{"compound": "TaNb3Pt4", "space_group": "Fmm2", "method": "LDA", "calculated E_gap [eV]": 0.0}
{"compound": "tetragonal Cd₂PtAg", "space_group": "P4/mmm", "method": "GGA-PBEsol", "calculated E_gap [eV]": 0.0}
{"compound": "tetragonal Cs₂N₃I", "space_group": "P4/mbm", "method": "GGA-PBEsol", "Hill-averaged shear modulus G_H [GPa]": 8.35, "Young's modulus (Voigt–Reuss–Hill average) [GPa]": 21.10, "elastic stiffness constant C11 [GPa]": 26.89, "elastic stiffness constant C12 [GPa]": 10.50, "elastic stiffness constant C13 [GPa]": 9.01, "elastic stiffness constant C33 [GPa]": 23.65}
{"compound": "rhombohedral Y₂SiBr₂", "space_group": "R3̄m", "method": "rVV10", "remark": "doubtful: the gap is so narrow that the bands may be crossed or inverted", "calculated E_g (direct) [eV]": 0.443}
{"compound": "monoclinic SiGe", "space_group": "P2₁", "system": "ε_[100] = -1%, uniaxial", "method": "GFN1-xTB (tight binding)", "average volume per atom [Å^3/atom]": 21}
{"compound": "VCu", "space_group": "P4/mmm", "system": "on the lattice of VPt", "method": "HSE06", "density of states within about 0.2 eV of the Fermi energy [states/eV per atom]": 0.735, "mean Fermi velocity ⟨v_F⟩ [10⁵ m/s]": 4.448}
{"compound": "trigonal TaWSi₂C₄", "space_group": "P3m1", "method": "SCAN", "density of states within about 0.2 eV of the Fermi energy [states/eV per atom]": 0.284}
{"compound": "rhombohedral Ge₄SSeTe₂", "space_group": "R3m", "method": "MACE-MPA-0 (machine-learned potential)", "Hill-averaged shear modulus G_H [GPa]": 8.77, "Young's modulus (Voigt–Reuss–Hill average) [GPa]": 23.84, "elastic stiffness constant C11 [GPa]": 77.23, "elastic stiffness constant C12 [GPa]": 25.69, "elastic stiffness constant C13 [GPa]": 22.51, "elastic stiffness constant C33 [GPa]": 21.21}